Calculated properties

Calculations on Zr-doped InGaZnO4 (R3m, 25% of In sites substituted, 3.1×10²¹ cm⁻³) (crystal with Ga and Zn in separate layers, periodic array of neutral dopants, at the undoped r2SCAN lattice, no spin-orbit coupling) with LAK on r2SCAN geometries (remark: not checked against measurements) yield a calculated EC − EV of the undoped host of 1.981 eV.
Calculations on crystalline InGaZnO4 (R3m) containing 7.7×10²⁰ cm⁻³ of substitutional Hf on 6.25% of the Zn positions (crystal with Ga and Zn in separate layers, periodic array of neutral dopants, at the undoped r2SCAN lattice, no spin-orbit coupling) with r²SCAN (remark: not checked against measurements) yield a calculated EC − EV of the undoped host of 1.746 eV.
Calculations on Bi-doped 4H-SiC (P6₃mc, 1.0×10²¹ cm⁻³, 2.08% of C sites substituted) (periodic array of neutral dopants, site beside 4 Si (hexagonal), at the undoped r2SCAN lattice, site symmetry 3m, no spin-orbit coupling) with HSE06 on r2SCAN geometries (remark: not checked against measurements) yield a calculated EC − EV of the undoped host of 3.136 eV.
With TASK on r2SCAN geometries, we obtain for InAs (F-43m) with B on 3.12% of the In sites (5.6×10²⁰ cm⁻³) (periodic array of neutral dopants, at the undoped r2SCAN+rVV10 lattice, no spin-orbit coupling) (remark: not checked against measurements) a calculated EC − EV of the undoped host of 0.654 eV and a calculated occupied–unoccupied gap of the doped cell on the sampled k-grid of 0.503 eV.
Calculations on Sn-doped 4H-SiC (P6₃mc, 1.3×10²¹ cm⁻³, 2.78% of Si sites substituted) (periodic array of neutral dopants, site beside 4 C (hexagonal), at the undoped r2SCAN lattice, site symmetry 3m, no spin-orbit coupling) with HSE06 on r2SCAN geometries (remark: not checked against measurements) yield a calculated EC − EV of the undoped host of 3.137 eV.
Calculations on Ti-doped InGaZnO4 (R3m, 11.1% of Zn sites substituted, 1.4×10²¹ cm⁻³) (crystal with Ga and Zn in separate layers, periodic array of neutral dopants, at the undoped r2SCAN lattice, no spin-orbit coupling) with LAK on r2SCAN geometries (remark: not checked against measurements) yield a calculated EC − EV of the undoped host of 1.981 eV.
Calculations on β-phase Ga2O3 (C2/m) at a doping level of 1.6×10²¹ cm⁻³ (F substituting for 2.78% of the O atoms) (periodic array of neutral dopants, site beside 3 Ga (1 of them tetrahedral), at the undoped r2SCAN lattice, site symmetry m, no spin-orbit coupling) with LAK on r2SCAN geometries (remark: not checked against measurements) yield a calculated EC − EV of the undoped host of 3.243 eV.
Calculations on 2H-WS2 (P63/mmc) with P on 1% of the S sites (3.7×10²⁰ cm⁻³) (bulk layered crystal, periodic array of neutral dopants, at the undoped r2SCAN+rVV10 lattice, no spin-orbit coupling) with r2SCAN on r2SCAN+rVV10 geometries (remark: not checked against measurements) yield a calculated EC − EV of the undoped host of 1.149 eV.
Calculations on cubic In2O3 (space group Ia-3) in which Nb replaces 3.12% of the In atoms (9.5×10²⁰ cm⁻³) (periodic array of neutral dopants, site beside 6 O, at the undoped r2SCAN lattice, site symmetry 2, no spin-orbit coupling) with HSE06 on r2SCAN geometries (remark: not checked against measurements) yield a calculated EC − EV of the undoped host of 2.587 eV.
With TASK on r2SCAN geometries, we obtain for Ge-doped 4H-SiC (P6₃mc, 1.0×10²¹ cm⁻³, 2.08% of Si sites substituted) (periodic array of neutral dopants, site beside 4 C (hexagonal), at the undoped r2SCAN lattice, site symmetry 3m, no spin-orbit coupling) (remark: not checked against measurements) a calculated EC − EV of the undoped host of 2.954 eV.
With TASK on r2SCAN+rVV10 geometries, we obtain for 2H-MoS2 (P63/mmc) with Br on 6.25% of the S sites (2.3×10²¹ cm⁻³) (bulk layered crystal, periodic array of neutral dopants, at the undoped r2SCAN+rVV10 lattice, no spin-orbit coupling) (remark: not checked against measurements; the band edge that is followed isn't the host's outermost in this method) a calculated EC − EV of the undoped host of 1.225 eV.
With LAK on r2SCAN geometries, we obtain for 4H-SiC (P63mc) doped with 7.6×10²⁰ cm⁻³ Sn (1.56% of the C sublattice) (periodic array of neutral dopants, site beside 4 Si (hexagonal), at the undoped r2SCAN lattice, site symmetry 3m, no spin-orbit coupling) (remark: not checked against measurements) a calculated EC − EV of the undoped host of 3.008 eV.